r²SCAN gives the Ti_Mo-C_i pair in molybdenum in #229 (108-site supercell, 2.19 Å apart, sharing 4 host neighbours, C beside 5 Mo) a nearest C–Mo separation of 1.94 Å.